c-In$_2$O$_3$, interstitial N, charge 0, spin 1/2, about C1 symmetry, nucleus: In with 6 O at 2.12 to 2.34 Å and 1 N at 2.13 Å, 2.13 Å from the atom with the most spin by DD-PBE0 on HSE06 geometries → indium-115 quadrupole coupling constant eQV_zz/h -221 MHz, site spin magnetisation (Voronoi-cell integration) -0.002 electrons